{"compound": "substrate-free ZrO2 film 6 cation layers thick, cut parallel to the (-111) plane of the monoclinic P21/c crystal", "system": "clean surfaces, 1 Ba substituting for Zr and 1 O vacancy per 44 Å² cell, dopants in the surface cation layer", "method": "r2SCAN+rVV10", "remark": "not checked against measurements", "solution energy (taking up rock-salt BaO and giving off monoclinic ZrO2) [eV per Ba]": -1.103, "change on doping in the vacuum-level step (face near the dopants minus far face) [eV]": -1.75}